ordered ZnS0.8Te0.2 (I-4m2), (100) surface, 5.9 Å film; r2SCAN; average nearest-neighbor distance: 2.318 Å; slab thickness between the outermost nuclei: 4.700 Å; min. internuclear distance: 2.272 Å
2H-Au, (10-10) surface, 5.0 Å film; PBE; average nearest-neighbor distance: 2.849 Å; slab thickness between the outermost nuclei: 2.656 Å; min. internuclear distance: 2.849 Å
ordered Cd0.2Zn0.8S0.2Se0.8 (Imm2), (100) surface, 8.0 Å film; PBEsol; average nearest-neighbor distance: 2.373 Å; slab thickness between the outermost nuclei: 6.570 Å; min. internuclear distance: 2.257 Å
PbCdO2 (P21/m), (010) surface, 4.0 Å film; PBEsol; average nearest-neighbor distance: 2.033 Å; slab thickness between the outermost nuclei: 2.283 Å; min. internuclear distance: 1.991 Å
MoTe2 (P21/m), ultrathin sheet, 1 layer; PBE+D3(BJ); average nearest-neighbor distance: 2.724 Å; out-of-plane distance between the outermost atoms: 4.126 Å; cell parameter a: 3.360 Å; lattice constant b: 6.348 Å
SnPb4Se5 (R-3m), (010) surface, 8.6 Å film; PBEsol; average nearest-neighbor distance: 2.826 Å; slab thickness between the outermost nuclei: 6.347 Å; min. internuclear distance: 2.749 Å
NbSeTe (P63mc), ultrathin sheet, 1 layer; PBE+D3(BJ); average nearest-neighbor distance: 2.660 Å; out-of-plane distance between the outermost atoms: 3.516 Å; cell parameter a: 3.533 Å
NbW2 (Cmmm), (010) surface, 9.1 Å film; PBE; average nearest-neighbor distance: 2.724 Å; slab thickness between the outermost nuclei: 6.871 Å; min. internuclear distance: 2.674 Å